Task: estimate the r²SCAN+rVV10 result for In on Se's site in free-standing monolayer 2H-WSe2 (remark: a lower bound, as the guest's own compounds aren't counted; not checked against measurements).
Answer: formation enthalpy of the neutral defect in the W-rich limit, with the In chemical potential set by solid In 2.43 eV and formation enthalpy of the neutral defect in the Se-rich limit, with the In chemical potential set by solid In 3.24 eV